Simulation summary

CdBH5 [C2/c], -1% biaxial strain in the (001) plane; DD-PBE0; calculated E_gap 4.27 eV
CFC-12 [Fdd2, #43]; rev-vdW-DF2; calculated E_gap 5.55 eV
ordered Ba0.5Sr0.5O2 [C2/m, #12], at 12 GPa; sX-LDA; calculated E_gap 4.02 eV
Ba2NaO6At [Fm-3m, #225], -1.2% uniaxial strain along [001]; DFT-HSE06; calculated E_gap 2.90 eV
PbPt5P [P4/mmm, #123], +2.4% biaxial strain in the (110) plane, other dimensions held; SG4; calculated E_gap 0.00 eV
PdFeHf2P2 [P-4m2, #115]; B1WC; calculated E_gap 1.43 eV
AlAgMgSe3 [Cm, #8], -2% uniaxial strain along [010]; GLLB-SC; calculated E_gap 2.20 eV
CaSrNI [R3m, #160]; DFT-r2SCAN; calculated E_gap 2.49 eV
Ga5In2N6Sb [R3m, #160]; DFT-r2SCAN; calculated E_gap 0.00 eV
GaHgMn4C2 [P-6m2, #187], spins ferromagnetic; AM05; calculated E_gap 0.00 eV
ZnCu2GeTe4 [C2, #5]; DFT-HSE06; calculated E_gap 0.57 eV
Na2Se5 [C2/m], +0.75% shear strain between [001] and [010]; HSE03; calculated E_gap 0.94 eV
Fe3MnTe4 [P-42m, #111]; DFT-r2SCAN (remark: doubtful: so small a gap may close between the k-points); calculated E_gap 0.03 eV
SnPb3Se2Te2 [P4/mmm, #123]; BLYP; calculated E_gap 0.22 eV
Mg2Sn2PbTe5 [I4mm, #107], +3% uniaxial strain along [110], other dimensions held; DFT-HSE06; calculated E_gap 0.74 eV
BiAlTe [Pnma, #62]; WC; calculated E_gap 1.02 eV
Ga2PSb [Pmc21], on the lattice of Al2PSb; DFT-HSE06; calculated E_gap 0.84 eV
Mo3S4 [R-3], -2.25% uniaxial strain along [1-100]; DFT-HSE06; calculated E_gap 0.00 eV [experimental value: unstrained Mo3S4 (Mo6PbS8 type, R-3): band gap 0 eV (a metal, no gap)]
Ta2Ru2C3 [C2/m, #12], on the lattice of Cr2Ta2C3; HSE03; calculated E_gap 0.00 eV
CoTi [Pm-3m, #221]; LDA (VWN); calculated E_gap 0.00 eV [experimental value: band gap 0 eV (a metal, no gap)]
PbCd2S3 [I4/mmm, #139]; DFT-HSE06; calculated E_gap 0.37 eV
CH6F6N3Sb [R-3m, #166]; HSE06+D3; calculated E_gap 4.66 eV
Sn2SeTe [Pmn21], +0.8% uniaxial strain along [100]; DFT-r2SCAN; calculated E_gap 0.59 eV
Cd2Al3GaTe8 [C2]; DFT-r2SCAN; calculated E_gap 1.95 eV
ordered PbGe0.25Si1.75 [P3m1, #156], on the lattice of Sn4GeSi7; optPBE-vdW; calculated E_gap 0.00 eV
ZrSnTeS3, sheet; DFT-HSE06; calculated E_gap 0.00 eV
TiSn2Te2Se4 [C2/m, #12], -3% biaxial strain in the (001) plane; PBEsol+DMFT; calculated E_gap 0.00 eV
CdCu2GeTe4 [I-4, #82], -4.5% biaxial strain in the (001) plane; DFT-HSE06; calculated E_gap 0.36 eV
MgSrS2 [Pmmn, #59]; DFT-PBEsol; calculated E_gap 2.17 eV
ordered Ba0.25Sr0.75O2 [Pmm2, #25], +3.38% shear strain between [001] and [100]; DFT (LDA); calculated E_gap 2.15 eV
C6H6In2F2O4 [P-1, #2]; HSE06+D3; calculated E_gap 4.49 eV
Ga2CuAgTe3Se [Pc, #7]; DFT-r2SCAN; calculated E_gap 0.00 eV